DFT results

Calculations on the MgSTe (6.25% Te)/GaAs interface, coherently strained to (110)-oriented GaAs with HSE06+SOC (remark: this method failed a lab check: barrier for electrons) yield an electron barrier from the first layer into the second of -0.499 eV.

With dielectric-dependent PBE0, we obtain for a-Ti0.9Tb0.1O1.95 on a 4H-SiC substrate (remark: a learned potential made the glass; 4f levels left out) a calculated insulator gap of 4.704 eV.

With r²SCAN, we obtain for NbRh in contact with Ge(111) an interface energy of 0.13 J/m².

With HSE06, we obtain for an AlSb(111)B/InP(111)A junction, lattice match 3 (remark: not checked against measurements) a valence offset (film less substrate) of 0.89 eV and a conduction offset (film less substrate) of 1.06 eV.

With r2SCAN with HSE06 band edges, we obtain for Nb3Ge in contact with 3C-SiC(001) (remark: this method failed its lab check) an electron barrier of 0.59 eV and a hole barrier of 1.63 eV.

Calculations on Pna21 ZnGeN2(010) on Cm InGa3N4(010) [wurtzite (11-20)] with r2SCAN+rVV10 with HSE06 band edges yield a valence offset (film less substrate) of -0.42 eV and a conduction offset (film less substrate) of 0.66 eV.

Calculations on crystalline Hf3ScN4/a-Al2O3 with r²SCAN (remark: a learned potential made the glass) yield a work function of the parted electrode of 2.441 eV and a unrelaxed work of separation of 2.072 J/m².

With r2SCAN+rVV10, we obtain for Te(10-10) grown on BaGeF6(01-12) a work of separation of 0.22 J/m², a shortest distance across of 2.88 Å and an interface dipole of -0.03 eV.

Calculations on C in place of N at the interface of AlN on GaN(0001) (2.85×10¹⁴ per cm²) with r²SCAN yield an energy relative to the main interface site (in place of N, in the interior of GaN) of 0.03 eV, an energy relative to the main interface site (in place of N, in the sixth atomic layer of GaN) of 0.01 eV, an energy relative to the main interface site (in place of N, in the fourth atomic layer of GaN) of 0.00 eV, an energy relative to the main interface site (in place of N, in the second atomic layer of GaN) of 0.00 eV, an energy relative to the main interface site (in place of N, in the first atomic layer of AlN) of 0.89 eV and an energy relative to the main interface site (in place of N, in the interior of AlN) of 1.19 eV.

With r2SCAN+rVV10, we obtain for Hf3Ge2(110) grown on TaB2(10-12) a work of separation of 4.14 J/m², a shortest distance across of 2.04 Å and a contact potential of 0.21 eV.

With dielectric-dependent PBE0, we obtain for amorphous B2O3 on monolayer WS2 (remark: a learned potential made the glass; this method failed its lab check) a calculated insulator gap of 10.383 eV.

With r2SCAN+rVV10, we obtain for a film of Zn(0001) on scheelite-type SrMoO4(112) (remark: this method failed a lab check: a work of adhesion's change between two substrates) a work of separation of 0.44 J/m², a work of adhesion (at most twice the metal's surface energy) of 0.44 J/m² and a contact angle of 104 degrees.

With r2SCAN+rVV10 with HSE06 band edges, we obtain for a TlF(100)/Bi2MoO6(120) junction a valence offset (film less substrate) of 1.00 eV and a conduction offset (film less substrate) of 1.45 eV.

With r2SCAN+rVV10, we obtain for HfTe2(0001) grown on Bi2GeTe4(0001) (remark: this method failed a lab check: work of separation) a work of separation of 0.26 J/m².

With r2SCAN+rVV10, we obtain for a film of W(110) on Hf-terminated orthorhombic perovskite-type SrHfO3(010) a spacing of 2.15 Å.

Calculations on a film of TiN(001) on HfO2(100) (polar orthorhombic hafnia type) with r2SCAN+rVV10 yield a spacing of 1.84 Å.